First-principles data

Calculations on CsKZn<sub>2</sub>Bi<sub>2</sub> (P-3m1, trigonal) with r²SCAN yield an elastic constant C44 of 10.67 GPa, a Poisson's ratio (Hill average) of 0.227, a longitudinal speed of sound in a polycrystal of 2.753 km/s, a transverse speed of sound in a polycrystal of 1.637 km/s and an elastic Debye temperature of 162.9 K.
With MACE-MPA-0 (machine-learned potential), we obtain for BaZn<sub>2</sub>Bi<sub>2</sub> (I4/mmm, tetragonal) an elastic constant C44 of 21.69 GPa, a Poisson's ratio (Hill average) of 0.368, a longitudinal speed of sound in a polycrystal of 2.583 km/s, a transverse speed of sound in a polycrystal of 1.181 km/s and an elastic Debye temperature of 128.8 K.
With PBEsol, we obtain for Cd<sub>2</sub>Hg<sub>2</sub>ZnTe<sub>5</sub> (I-4m2, tetragonal) (remark: doubtful: differences from other cells or methods may come from unequal k-meshes, smearings or other settings) an elastic constant C44 of 21.05 GPa.
With EAM (force field), we obtain for NiAg<sub>2</sub>Cu<sub>4</sub> (R3m, rhombohedral) an elastic constant C44 of 31.01 GPa, a Poisson's ratio (Hill average) of 0.383, a longitudinal speed of sound in a polycrystal of 4.121 km/s, a transverse speed of sound in a polycrystal of 1.793 km/s and an elastic Debye temperature of 252.5 K.
Calculations on GaSiO<sub>3</sub> (P-31m, trigonal) with MACE-MPA-0 (machine-learned potential) yield an elastic constant C44 of 34.56 GPa, a Poisson's ratio (Hill average) of 0.296, a longitudinal speed of sound in a polycrystal of 7.437 km/s, a transverse speed of sound in a polycrystal of 4.003 km/s and an elastic Debye temperature of 584.6 K.
With PET-OMat-S (machine-learned potential), we obtain for Fe<sub>2</sub>NiZnC (P4/mmm, tetragonal) (on the lattice of Fe2NiZnN) an elastic constant C44 of 57.81 GPa, a Poisson's ratio (Hill average) of 0.295, a longitudinal speed of sound in a polycrystal of 5.953 km/s, a transverse speed of sound in a polycrystal of 3.208 km/s and an elastic Debye temperature of 481.0 K.
Calculations on SrGeCl<sub>6</sub> (R-3m, rhombohedral) with PBEsol yield an elastic constant C44 of 8.56 GPa.
Calculations on Rb<sub>2</sub>GeBr<sub>2</sub>I<sub>2</sub> (I4/mmm, tetragonal) with PET-OMat-S (machine-learned potential) yield an elastic constant C44 of 2.82 GPa, a Poisson's ratio (Hill average) of 0.305, a longitudinal speed of sound in a polycrystal of 2.389 km/s, a transverse speed of sound in a polycrystal of 1.266 km/s and an elastic Debye temperature of 121.7 K.
With SevenNet-l3i5 (machine-learned potential), we obtain for K<sub>6</sub>AsBi (P-6m2, hexagonal) an elastic constant C44 of 4.34 GPa, a Poisson's ratio (Hill average) of 0.328, a longitudinal speed of sound in a polycrystal of 2.631 km/s, a transverse speed of sound in a polycrystal of 1.330 km/s and an elastic Debye temperature of 126.8 K.
Calculations on OsO<sub>4</sub> (osmium(VIII) oxide) (I-42m, tetragonal) with PET-OMat-S+D3(BJ) (machine-learned potential) yield an elastic constant C44 of 9.56 GPa and a Poisson's ratio (Hill average) of 0.208.
With PET-OMat-S (machine-learned potential), we obtain for FeCoGa (P3m1) an elastic constant C44 of 66.89 GPa, a Poisson's ratio (Hill average) of 0.304, a longitudinal speed of sound in a polycrystal of 5.515 km/s, a transverse speed of sound in a polycrystal of 2.929 km/s and an elastic Debye temperature of 428.1 K.
With MACE-MPA-0 (machine-learned potential), we obtain for SrTa<sub>2</sub>O<sub>6</sub> (strontium metatantalate) (P4/mmm, tetragonal) an elastic constant C44 of 54.77 GPa, a Poisson's ratio (Hill average) of 0.302, a longitudinal speed of sound in a polycrystal of 6.582 km/s, a transverse speed of sound in a polycrystal of 3.503 km/s and an elastic Debye temperature of 482.3 K.